* Ta$_{3}$SBr$_{7}$ (space group #8), +1.5% uniaxial strain along [010]: r2SCAN+D3(BJ) mean atomic volume 25.3 Å^3/atom
* Cs$_{2}$SH$_{2}$Br$_{4}$ (space group #139): DFT-r2SCAN electron effective mass 0.61 m₀
* CdPb$_{2}$SnTe$_{3}$S (space group #6): DFT-r2SCAN average Cd-site bond length (6 nearest neighbors) 3.094 angstrom
* C$_{2}$MgN$_{2}$Se$_{2}$ (space group #14): DFT-r2SCAN directionally averaged hole effective mass (harmonic mean) 1.372 m₀
* C8O4Se2 (space group Pca21): mBJ directionally averaged hole effective mass (harmonic mean) 2.010 m₀
* C$_{4}$Cl$_{3}$CoO$_{4}$Pb (space group #146): LDA+U B$_{0}$ 16 GPa
* HfMnAg (space group #107): PBEsol+SOC magnetic moment per atom 0.89 Bohr magnetons per atom
* Ag3CuAl4 (space group Pmmm): DFT-PBEsol (remark: doubtful: two programs disagree under PBEsol) index of refraction at 193 nm 0.874